Simulation summary

B5P3AsSb (R3m) / r2SCAN / electron effective mass 0.32 mₑ
Mg2HgZnS4 (R3m) / PBEsol / electron effective mass 0.16 mₑ
CsKTe (R-3m) / r2SCAN+D4 / electron effective mass 0.33 mₑ
monoclinic ordered Ba₂PI₀.₅Br₀.₅ (P2/m) / r2SCAN (remark: doubtful) / electron effective mass 0.48 mₑ